Zn2Ge3O8 (P4332) by HSE06 hybrid DFT → calculated minimum direct energy gap 4.64 eV, mass density 5.68 g/cc, formation energy ΔE_cp relative to the most competing phases 7 meV/atom [experimental value: density 5.72 g/cm³ (ordered spinel, X-ray density)]
HgZn15Ga2Al2S16Cl12 (P2) by r2SCAN+rVV10 → net magnetization 0.00 Bohr magnetons per atom
Ti(CO3)2 (titanium(IV) carbonate) (P21/c) by r2SCAN meta-GGA → shear modulus 26 GPa, modulus of elasticity 60 GPa
Zn2Ga2O5 (Cmcm) by r2SCAN meta-GGA → ΔE_f -1.83 eV per atom
Cs3TeF (Pm-3m) by r2SCAN+rVV10 → ΔE_f -1.97 eV per atom
Sr3LaAlNb4SiO14 (P21), point defect H(i) by a hydrogen-like model (on r2SCAN's band mass) (remark: a hydrogen-like estimate) → HSE06 acceptor ionisation energy of the defect, measured from the top of the valence band 0.07 eV, deepest defect transition level measured from the nearer of the VBM and CBM (HSE06) 0.07 eV
CuHg2InS4 (Pmn21) by r2SCAN meta-GGA → volume 23.5 Å^3/atom
AlMo7Si15PO48 (P1) by r2SCAN+U → mass density 3.78 g/cc